Simulation summary

crystal & symmetry & system & functional & remark & result \\
\hline
Ga and Gd co-doped wurtzite AlN (4.17% and 4.17% of cation sites, respectively) & - & zero stress, single Al$_{44}$Ga$_2$Gd$_2$N$_{48}$ SQS, monodomain state & PBEsol & not checked against measurements & piezoelectric constant e33 1.57 C/m²; piezoelectric constant e31 -0.63 C/m²; piezoelectric constant e15 -0.37 C/m²; piezoelectric constant e31,f of a clamped film -1.15 C/m² \\
3C-CSi & - & $\mathrm{Ag_{Si}}$, polytype: 3C, defect charge: 0, total spin: 3/2, approx. defect point group: Td & DD-PBE0 on HSE06 geometries & - & net spin on all the Ag atoms 0.46 electrons; net spin on all the C atoms 2.33 electrons; net spin on all the Si atoms 0.21 electrons \\
hydroxylated (101) face of α-cristobalite SiO$_2$ with 4.9 OH nm⁻² present as single silanols & - & band of the Si-O stretch of O bonded to Hf and Si (mixed with the bend of OH bonded to Si; the higher in wavenumber of 2 such; one mode per cell) at the reacting site after the step Hf-O-H* + SiH(NMe2)3 → Hf-O-SiH(NMe2)2* + HNMe2 (earlier: HfCl4 binds at O-H and loses Cl as HCl, then H2O replaces the grafted group's Cl with OH, releasing HCl (three times)), 1.6 nm² supercell & rev-vdW-DF2 & such values missed their lab check in r2SCAN+rVV10; the product may have lower forms & harmonic wavenumber 1037 cm-1 \\
baddeleyite-type HfO$_2$ & - & $\mathrm{Cu_{i}}$-$\mathrm{Si_{Hf}}$ pair, charge 0, spin 1/2, about C1 symmetry, nucleus: O with 1 Cu at 2.08 Å and 3 Hf at 2.11 to 2.17 Å, 2.08 Å from the atom with the most spin & r²SCAN on HSE06 geometries & in a test radical the isotropic part was over 25% off the all-electron value & isotropic ¹⁷O hyperfine coupling a -53.7 MHz; axial ¹⁷O hyperfine coupling b (A∥ = a + 2b) -7.85 MHz \\
VN & P-6m2 & Os migration by the vacancy mechanism, on N's site, paired with a vacancy of N, rich limits set by the pure elements or spontaneous vacancies, ignoring other compounds & RPBE on r²SCAN geometries & the same calculation in r2SCAN missed its lab check; diffusion in real samples may be far faster & activation energy of diffusion with equilibrium vacancies (V-rich) 2.84 eV; activation energy of diffusion with equilibrium vacancies (N-rich) 4.79 eV \\
S at the (20-21)[1-210] symmetric tilt grain boundary in hcp Ru & - & one solute atom per 0.72 nm² & r2SCAN & not checked against measurements; the host has moments that may be an artifact & free-surface segregation energy from a substitutional site in bulk Ru (negative if bound) (solute left where the cleavage finds it) -4.14 eV \\
periodic (111) heterostructure of alternating BaTiO$_3$ and BaZrO$_3$ perovskite layers & - & 1 and 1 cation planes in turn, stress-free, space group Fm-3m & HSE06 on r²SCAN+rVV10 geometries & not checked against measurements & theoretical band gap 3.91 eV \\
the gas-phase abstraction SiF4 + SiCl3 → SiF3 + SiCl3F & - & - & ωB97X-D3(BJ) & - & Si-F distance (reacting bond in the first reactant) 1.57 Å; Si-F Mayer bond order (reacting bond in the first reactant) 1.20; Hirshfeld charge on the Si in the first reactant 0.69 e \\
Y-doped monoclinic Hf$_{0.5}$Zr$_{0.5}$O$_2$ (P21/c) with Y on 12.5% of cation sites and charge-compensating vacancies on 3.12% of O sites & - & epitaxially strained to the (001) plane of the polar phase at 0% biaxial strain, in its own lowest-energy orientation, single Hf$_{14}$Zr$_{14}$Y$_4$O$_{62}$ SQS & r2SCAN & not checked against measurements & energy relative to the polar Pca21 film -21.0 meV per formula unit \\
pristine InP (110) facet & - & S atom (in F3S, which has no bond to the surface; bonded to 3 F) of reacted SF6 (split into F3S (with no bond to the surface), 2 × F (on In) and F (on P)), coverage = 0.68/nm2 & r²SCAN on r²SCAN+rVV10 geometries & other products may be lower & Bader charge of S (ground state) 2.64 e \\
AlN & - & $\mathrm{Si_{Al}}$-$\mathrm{S_{N}}$ pair, lowest-energy configuration for each charge state & r2SCAN & not checked against measurements & lowest principal value of the elastic dipole (positive if it expands the crystal) (charge 0) 13.1 eV; middle principal value of the elastic dipole (positive if it expands the crystal) (charge 0) 17.3 eV; highest principal value of the elastic dipole (positive if it expands the crystal) (charge 0) 22.0 eV \\
gas-phase reaction Ru(CH$_2$CHCH$_2$)$_2$(COD) + Al(CH$_3$)$_3$ → Ru(CH$_2$CHCH$_2$)(CH$_3$)(COD) + Al(CH$_2$CHCH$_2$)(CH$_3$)$_2$ & - & cod: 1,5-cyclooctadiene & r²SCAN-D4//ωB97X-D3(BJ) & not checked against measurements; part of the path wasn't followed, so the barrier may be higher & transition-state enthalpy at 298 K (relative to the separated reactants, singlet path, step 1 of 2) 104.5 kJ/mol \\
anatase TiO2 with 1 B for Ti and 1 interstitial H in 16 formula units & - & lowest arrangement found, stress-free, space group P1, the ideal anatase cell's axes a ≤ b & LDA & the same calculation in r2SCAN+rVV10 missed its lab check & soft-mode frequency along a 260 cm-1; soft-mode frequency along b 228 cm-1; soft-mode frequency along c 343 cm-1; soft-mode share of the ionic permittivity along a 0.28; soft-mode share of the ionic permittivity along b 0.19; soft-mode share of the ionic permittivity along c 0.45 \\
amorphous phase of WO$_3$ & - & reaction W-O + H2S → W-SH + H-O of one molecule with one W-O bond, in the pre-reactive complex for attack at W in 4-fold O coordination, at a typical 1.81 Å bond to a leaving O that links 2 W at an angle of 124° & r²SCAN+rVV10 & a learned potential made the glass; its cells are open ones, with large voids & distance from the attacked W to the leaving O 1.84 Å; distance from the attacked W to the molecule's S 2.81 Å; distance from the molecule's S to the transferred H 1.34 Å; distance from the leaving O to the transferred H 3.35 Å \\
the reaction CH3CH2I* → CH3CHI* + H* on Mo(110) precovered with 10.7 O per nm² & - & 1.12 nm² cell & r²SCAN+rVV10//rev-vdW-DF2 & the same calculation in rev-vdW-DF2 missed its lab check on clean surfaces' barriers; the layer has a lower arrangement that the search missed; the layer rearranges into a higher form than its reference, and a lower one may exist; the clean surface's value is doubtful; further bonds break past the saddle & energy of the transition state less that on the clean surface, both relative to the gas 1.12 eV \\
t-Hf$_{0.5}$Zr$_{0.5}$O$_2$ (112) slab in vacuum (P42/nmc, 7 cation layers) & - & pristine surface, alternating planes of hafnium and zirconium, indexed using lattice parameters 3.6, 3.6 and 5.2 Å & HSE06 on r²SCAN+rVV10 geometries & not checked against measurements; it may have no barrier to the lower form; only metastable & surface energy (mean of both faces) 1.50 J/m2; magnitude of the difference between its faces' vacuum levels 0.14 eV \\